orthorhombic ordered ScHf3As0.5P1.5 [Amm2, no. 38] / LAK (remark: doubtful: it includes the strain energy of another functional's geometry) / formation enthalpy -0.81 eV per atom